Na2CdSiSe4(100) (I-4, no. 82), 16.7 Å thick
functional: rev-vdW-DF2
remark: doubtful: it includes the strain energy of another functional's geometry
surface formation energy: 0.33 J/m2

Sc2Ge(001) (P4/nmm, no. 129), 7.4 Å thick
functional: vdW-DF3-opt2
remark: doubtful: it includes the strain energy of another functional's geometry
surface formation energy: 1.08 J/m2

SrTe(10-10) (P63/mmc, no. 194), 11.9 Å thick
functional: r2SCAN
surface formation energy: 0.50 J/m2

FeGaGe(010) (Fddd, no. 70), 8.5 Å thick
functional: HSE12s
remark: doubtful: it includes the strain energy of another functional's geometry
surface formation energy: 0.57 J/m2

GaAlP2(001) (P2/m, no. 10), 19.4 Å thick
functional: PBEsol
surface formation energy: 0.41 J/m2

RuRh3 (I4/mmm), (100) surface, 3.8 Å film
functional: PBEsol
surface formation energy: 2.94 J/m2

YNiZn3 (P21/m), (010) surface, 4.0 Å film
functional: HSE12s
remark: doubtful: it includes the strain energy of another functional's geometry
surface formation energy: 1.18 J/m2

BeCdSe2(110) (Pmc21, no. 26), 13.5 Å thick
functional: PBEsol
surface formation energy: 0.33 J/m2

CoNiCu2 (R-3m), (11-20) surface, 6.2 Å film
functional: optB88-vdW
remark: doubtful: it includes the strain energy of another functional's geometry
surface formation energy: 2.35 J/m2

BaSO4(001) (Pnma, no. 62), 3.6 Å thick
functional: SevenNet-0+D3(BJ) (machine-learned potential)
surface formation energy: 0.50 J/m2

Fe2Ni5 (C2/c), (100) surface, 10.9 Å film
functional: PBEsol
surface formation energy: 2.78 J/m2

VCo5(010) (Cmmm, no. 65), 10.5 Å thick
functional: MEAM (force field)
surface formation energy: 2.14 J/m2